Computed values

SCAN+rVV10 predicts that ScIn3O4Cl2Br2 in Fmm2 (remark: doubtful: it includes the strain energy of another functional's geometry) has a mixing enthalpy with respect to Pmm2 Sc2O2ClBr and Pmm2 In2O2ClBr of 19.26 meV atom⁻¹.